Simulation summary

| Formula | Symmetry | Method | Result |
|---|---|---|---|
| Ag3(CO3)2 | P-1 | r2SCAN+rVV10 shifted to the HSE06 gap | 589 nm index of refraction with vibration direction nearly normal to (001) 0.68; 589 nm refractive index along an indicatrix axis inclined at 31° to a 1.84; n(589 nm) at 34° from the b axis 2.25 |
| Y2SiCl2 | R-3m | r2SCAN+rVV10 shifted to the HSE06 gap | 589 nm refractive index 1.91 |
| AgIrF7 | Pnma | r2SCAN shifted to the HSE06 gap | 589 nm refractive index 2.98 |
| C17H16N2S | P-1 | r2SCAN+rVV10 shifted to the HSE06 gap | 589 nm refractive index 3.17; Δn(589 nm) 4.301 |
| Na3OsO5 | P3121 | r2SCAN shifted to the HSE06 gap | 589 nm refractive index 1.97 |
| Cs2PdAt2Cl4 | I4/mmm | r2SCAN+rVV10 shifted to the HSE06 gap | 589 nm refractive index 2.73 |
| K3Ca2TcO6 | C2/m | r2SCAN shifted to the HSE06 gap | 589 nm refractive index 1.28; coefficient of direct absorption for 589 nm light 9.2 per μm |
| OsOCl3 | P4_2/mnm | r2SCAN+rVV10 shifted to the HSE06 gap | 589 nm refractive index 5.75 |